Simulation summary

BiSbO<sub>4</sub> (#65), on the lattice of BiVO4 by r²SCAN -> calculated smallest valence-to-conduction band gap at the same k-point 2.439 eV
zinc-blende GeC (F-43m), +2% biaxial strain in the (001) plane by PBE0@PBE -> calculated energy band gap 2.64 eV
CdAl (#166) by LDA -> density of states N(E) averaged over approximately E<sub>F</sub> ± 0.2 eV 0.319 states/eV per atom
In<sub>2</sub>ScLaO<sub>6</sub> (#187) by MACE-MPA-0 (machine-learned potential) (remark: without LO-TO splitting) -> highest-frequency Γ mode without LO–TO splitting 577 cm⁻¹
ordered Ge<sub>0.375</sub>Si<sub>0.625</sub> (#156), +3.38% shear strain between [1-100] and [0001] by GFN1-xTB (tight binding) -> calculated energy band gap 0.37 eV
TaIrCo<sub>2</sub> (#123) by LDA -> density of states N(E) averaged over approximately E<sub>F</sub> ± 0.2 eV 0.818 states/eV per atom, average v<sub>F</sub> 3.179 10⁵ m/s
MoZr2Se6 (C2/m) by rev-vdW-DF2 (remark: not the ground state; doubtful: it includes the strain energy of another functional's geometry) -> heat of formation -0.99 eV per atom
BaMn<sub>2</sub>As<sub>4</sub> (#70) by GGA-PBE -> largest local spin magnetic moment μ<sub>spin</sub> 1.620 μB
YGaAl<sub>2</sub>N<sub>4</sub> (#111) by PBE0@PBE -> calculated energy band gap 3.71 eV
Fe<sub>5</sub>Co<sub>3</sub> (#229), +1.5% biaxial strain in the (111) plane by CHGNet 0.3.0 (machine-learned potential) -> energy relative to the unstrained structure 4.468 meV atom⁻¹, mean in-plane normal stress in the tension-positive convention 4.214 GPa
ordered ZnSn<sub>0.5</sub>Ge<sub>0.5</sub>N<sub>2</sub> (#7), +2% uniaxial strain along [100], other dimensions held by GGA-PBEsol -> energy relative to the unstrained structure 4.579 meV atom⁻¹, σ<sub>uniaxial</sub> (tensile > 0) 6.084 GPa
Cs2RbInF6 (Fm-3m) by GGA-PBE -> calculated energy band gap 5.36 eV
CaRu2HfO6 (R32) by revTPSS -> calculated energy band gap 0.00 eV
Pb<sub>2</sub>AlNbO<sub>6</sub> (#25) by GGA-PBEsol (remark: doubtful) -> electron band mass 1.25 m₀
WMoS3Se, sheet, +1.6% uniaxial strain in its plane, at right angles to a shortest lattice vector by GFN1-xTB (tight binding) -> calculated energy band gap 1.58 eV
AgLiCl<sub>2</sub> (#166), -0.5% uniaxial strain along [0001] by MACE-MPA-0+D3(BJ) (machine-learned potential) -> energy relative to the unstrained structure 0.059 meV atom⁻¹, σ<sub>uniaxial</sub> (tensile > 0) -0.196 GPa